Simulation summary

| Compound | Space group | Case | Method | Result | measured |
|---|---|---|---|---|---|
| BiInTe | C2/m | - | r²SCAN+rVV10 | volume 35.4 Å³/atom | - |
| FeSi-type PdAl | - | - | DFT-r2SCAN | shear modulus 74 GPa; Young's modulus 193 GPa | - |
| LiNd2Si2 | P4/mbm | - | DFT-r2SCAN | mean energy of a set of vacancies 1.94 eV | - |
| Gd3Te4 | C2/m | - | DFT-HSE06 | calculated band gap 0.00 eV | - |
| (121)-oriented perovskite YVO3 surface | Pnma | - | PET-MAD | adsorption energy of whole H2O by a learned potential, which relaxed the structures -1.16 eV | - |
| Mg2Cu3Si | P63/mmc | (11-22) surface | DFT-r2SCAN | surface energy 1.43 J/m2 | - |
| (100)-oriented Ca3PdN surface | Pm-3m | - | r²SCAN+rVV10 | surface energy 0.83 J/m2 | - |
| (100)-oriented ZrFeIr surface | Imma | - | DFT-r2SCAN | work function 4.04 eV | - |
| Zr2IrZn | P21/m | - | DFT-r2SCAN | net magnetic moment 0.00 μB/atom | - |
| cubic In2Ge2O7 | - | - | DFT-HSE06 | calculated band gap 3.14 eV | In2Ge2O7 (C2/m): band gap 4.43 eV |
| CuAlTe2 | I-42d | - | DFT-r2SCAN | shear modulus 27 GPa; Young's modulus 71 GPa | - |
| TiGeTe4 | Cmc21 | neutral Ge vacancy, Ge-rich | r²SCAN+rVV10 | formation energy 1.06 eV | - |
| TlGd2CuSe4 | Cmcm | - | r²SCAN+rVV10 | formation energy -1.51 eV/atom | - |
| Sc3PtZn2 | P-3m1 | - | DFT-r2SCAN | surface energy of the lowest termination of the easiest face 1.19 J/m²; work function of the lowest termination of the easiest face 2.71 eV | - |
| Fe5SiB2 | I4/mcm | - | DFT-r2SCAN | shear modulus 127 GPa; Young's modulus 316 GPa | - |
| Sc3GeSe2 | Immm | - | DFT-r2SCAN | net magnetic moment 0.00 μB/atom | - |
| NdCo2B2 | I4/mmm | - | DFT-r2SCAN | shear modulus 99 GPa; Young's modulus 244 GPa | - |
| Mo2PtP | C2/m | - | DFT-r2SCAN | net magnetic moment 0.00 μB/atom | - |
| epsilon-Ag3Sn | Pmmn | (021) surface | DFT-r2SCAN | work function 4.34 eV | - |
| Ca2Sn3O8 | R-3m | - | DFT-HSE06 | volume 13.9 Å³/atom | - |
| Ba8Sr7ZrO4(O2)14 | P1 | - | DFT-r2SCAN | calculated band gap 1.28 eV | - |
| (11-20)-oriented ordered CdTe0.2Se0.8 surface | P3m1 | - | r²SCAN+rVV10 | surface energy 0.39 J/m2 | - |
| Cu2ZnSnTe3Se | P1 | - | r²SCAN+rVV10 | shear modulus 25 GPa; Young's modulus 65 GPa | - |
| La2Ga6Al | P-3m1 | - | revTPSS | net magnetic moment 0.00 μB/atom | - |